DFT results

Within RPBE ΔSCF on r²SCAN+rVV10 geometries, a Sb atom (bonded to 3 N) of gaseous tris(dimethylamido)antimony (Sb(NMe2)3) (in the isolated-molecule limit) (remark: its lab check passed, but lacked some of these elements; its calibration, in a metal, may not carry over) is found to have a Sb 3d5/2 binding energy (referenced to the vacuum level, calibrated to one measured line) of 534.60 eV.
Within HSE06 ΔSCF on r²SCAN+rVV10 geometries, a Sb atom (bonded to 3 C) of gaseous trimethylantimony (SbMe3) (isolated molecule) (remark: its lab check passed, but lacked some of these elements; its calibration, in a metal, may not carry over) is found to have a Sb 3d5/2 binding energy (referenced to the vacuum level, calibrated to one measured line) of 534.38 eV.
Within RPBE ΔSCF on r²SCAN+rVV10 geometries, a Sb atom (bonded to 3 O) of gaseous triethoxoantimony (Sb(OEt)3) (in the isolated-molecule limit) (remark: its lab check passed, but lacked some of these elements; its calibration, in a metal, may not carry over) is found to have a Sb 3d5/2 binding energy (referenced to the vacuum level, calibrated to one measured line) of 535.73 eV.